Computed values

[rev-vdW-DF2] CH2* + O* -> CH* + OH* on Ru (10-15) (remark: not checked against measurements): reaction energy E_rxn, non-interacting separate adsorbates = -0.20 eV